Calculated properties

- aqueous Si-Cl bond breaking on post-halogen-etch Si (SiH(SiH3)2-Cl cluster) with HF as the attacking species, 3 added explicit waters, c(etchant) = 1 mol/L, along the associative path: ωB97M-V/SMD//B3LYP-D4 (remark: this method missed its lab check) electronic energy of the second transition state relative to the separated reactants (H transfer) -52.7 kJ/mol
- H3PO4-driven scission of the Ge–O bond of Ge(GeH3)3–OGeH3, a cluster model of native germanium oxide, in aqueous solution, 3 added explicit waters, c(etchant) = 1 mol/L, along the associative path: ωB97M-V/SMD//B3LYP-D4 (remark: this method missed its lab check; no saddle was found, so a constrained structure stands in for it) electronic energy of the second transition state relative to the separated reactants (Ge-O breaks) -38.7 kJ/mol
- Sn-O bond cleavage of the Sn(CH3)2(OH)-OSn(OH)2CH3 cluster for a tin-oxo resist, by HF2⁻ anion in aqueous solution, extra explicit waters: 3, etchant: 1 M, path: new group binds to the metal first: ωB97M-V/SMD//B3LYP-D4 (remark: this method missed its lab check; no saddle was found, so a constrained structure stands in for it; includes the metal's uptake of water; the metal may hold too few waters; forms with a further bridge, which can be much lower, were left out) electronic energy of the second transition state relative to the separated reactants (Sn-F forms) -72.0 kJ/mol, electronic energy of the fourth transition state relative to the separated reactants (Sn-O breaks) -77.2 kJ/mol
- Si–Ge bond cleavage in SiH2(GeH3)-GeH3 (a cluster model of SiGe) by HF2⁻ in aqueous solution, 2 added explicit waters, c(etchant) = 1 mol/L, along the associative path: ωB97M-V/SMD//B3LYP-D4 (remark: this method missed its lab check; no saddle was found, so a constrained structure stands in for it) electronic energy of the second transition state relative to the separated reactants (Si-Ge breaks) 30.8 kJ/mol
- aqueous Si-Cl bond breaking on post-halogen-etch Si (Si(SiH3)3-Cl cluster) with H3PO4 as the attacking species, 3 added explicit waters, c(etchant) = 1 mol/L, along the associative path: ωB97M-V/SMD//B3LYP-D4 (remark: this method missed its lab check; no saddle was found, so a constrained structure stands in for it) electronic energy of the second transition state relative to the separated reactants (Si-Cl breaks) -19.4 kJ/mol
- Hf-O bond-breaking step in the wet etch of HfF3-OSi(OH)3 (cluster model of Hf silicate) by aqueous H2O2 (O-O bond retained), extra explicit waters: 3, etchant: 1 M, path: new group binds to the metal first: ωB97M-V/SMD//B3LYP-D4 (remark: this method missed its lab check; includes the metal's uptake of water; the metal may hold too few waters; forms with a further bridge, which can be much lower, were left out) electronic energy of the second transition state relative to the separated reactants (2 H transfers) -112.8 kJ/mol, electronic energy of the third transition state relative to the separated reactants (Hf-O breaks) -119.5 kJ/mol